HSE06 run on β-gallium oxide, point defect Re_Ga, 4i Wyckoff site, 6 O neighbours, mean distance 2.00 Å finished: distance from the Re atom to its nearest neighbour, O (charge +4) = 1.79 Å, displacement of the Re atom from the lattice site (charge +4) = 0.04 Å, distance from the Re atom to its nearest neighbour, O (charge +3) = 1.87 Å, displacement of the Re atom from the lattice site (charge +3) = 0.01 Å, distance from the Re atom to its nearest neighbour, O (charge +2) = 1.87 Å, displacement of the Re atom from the lattice site (charge +2) = 0.04 Å
HSE06 run on ZnInGaO4 in R3m, Re on Zn's site (remark: this charge state isn't settled) finished: distance from the Re atom to its nearest neighbour, O (charge +2) = 1.87 Å, displacement of the Re atom from the lattice site (charge +2) = 0.19 Å
HSE06 run on tetragonal SnO, Re on Sn's site finished: distance from the Re atom to its nearest neighbour, O (charge +1) = 1.99 Å, displacement of the Re atom from the lattice site (charge +1) = 0.60 Å, distance from the Re atom to its nearest neighbour, O (charge 0) = 2.00 Å, displacement of the Re atom from the lattice site (charge 0) = 0.65 Å